Q: What does r2SCAN meta-GGA give for Ca₃Ni₄In₂ (space group C2/m)?
A: The unscreened free-carrier plasma energy ħω_p is 4.11 eV, the lowest of the three principal unscreened plasma energies is 2.68 eV, the lowest plasmon excitation energy is 11.16 eV, the −ε1/ε2 at 633 nm is 0.34, the solar energy absorption of an opaque layer is 40 % and the T_lum (film thickness 10 nm) is 35 %.

Task: estimate the r2SCAN meta-GGA result for CuPdTe₂ (space group C2/m).
Answer: unscreened free-carrier plasma energy ħω_p 3.83 eV, lowest of the three principal unscreened plasma energies 3.22 eV, lowest plasmon excitation energy 16.66 eV, −ε1/ε2 at 633 nm 0.58, solar energy absorption of an opaque layer 40 % and T_lum (film thickness 10 nm) 38 %

Task: estimate the r2SCAN meta-GGA result for BaAu₃In (space group Cmcm).
Answer: unscreened free-carrier plasma energy ħω_p 3.86 eV, lowest of the three principal unscreened plasma energies 3.31 eV, −ε1/ε2 at 633 nm 0.67, solar energy absorption of an opaque layer 33 %, T_lum (film thickness 10 nm) 33 % and hyperbolic bandwidth 0.00 eV

Task: estimate the r2SCAN meta-GGA result for La₄CoIn₃ (space group P4/mmm).
Answer: unscreened free-carrier plasma energy ħω_p 3.32 eV, lowest of the three principal unscreened plasma energies 2.70 eV, lowest plasmon excitation energy 11.41 eV, −ε1/ε2 at 633 nm 0.03, solar energy absorption of an opaque layer 41 % and T_lum (film thickness 10 nm) 21 %

Q: What does r2SCAN meta-GGA give for TiZnGaAl (space group Pmmm)?
A: The unscreened free-carrier plasma energy ħω_p is 5.20 eV, the lowest of the three principal unscreened plasma energies is 5.09 eV, the lowest plasmon excitation energy is 15.72 eV, the solar energy absorption of an opaque layer is 48 %, the T_lum (film thickness 10 nm) is 20 % and the hyperbolic bandwidth is 0.00 eV.

Task: estimate the r2SCAN meta-GGA result for LiAgAl (space group P3m1).
Answer: unscreened free-carrier plasma energy ħω_p 6.28 eV, lowest of the three principal unscreened plasma energies 5.11 eV, lowest plasmon excitation energy 10.91 eV, −ε1/ε2 at 633 nm 0.03, solar energy absorption of an opaque layer 36 % and T_lum (film thickness 10 nm) 23 %

Task: estimate the r2SCAN meta-GGA result for Sc₂Mn₃Ru (space group P6₃/mmc).
Answer: unscreened free-carrier plasma energy ħω_p 1.67 eV, lowest plasmon excitation energy 9.40 eV, −ε1/ε2 at 633 nm 0.08, solar energy absorption of an opaque layer 42 %, T_lum (film thickness 10 nm) 21 % and avg. Im ε_inter for λ from 800 to 2500 nm 45

Task: estimate the r²SCAN+rVV10 result for YZnTe₂ (space group Amm2).
Answer: unscreened free-carrier plasma energy ħω_p 4.13 eV, lowest of the three principal unscreened plasma energies 1.06 eV, lowest plasmon excitation energy 1.32 eV, onset of interband transitions 1.36 eV, photon-energy span of the clear window above the plasmon 0.04 eV and solar energy absorption of an opaque layer 58 %